Simulation summary

bare CoSi2(111), ending in a Si-Co-Si trilayer, N atom (bonded to 2 C and Si, and to Si of the surface; one of 2 alike) of intact adsorbed SiH2(NEt2)2, coverage 0.91 per nm² by PBEsol ΔSCF on r2SCAN+rVV10 geometries (remark: not checked against measurements; partly dissociated, with a bond stretched by over 18%; at best metastable, as a reacted form is lower) => core-level N 1s binding-energy shift (relative to N bonded to 2 C and Si in gaseous SiH2(NEt2)2, after adding the adsorbate-free surface's work function) 0.11 eV